Simulation summary

Ni2Re3Mn3Y4Si8 [I-42m] by r²SCAN → E_form -0.67 eV/atom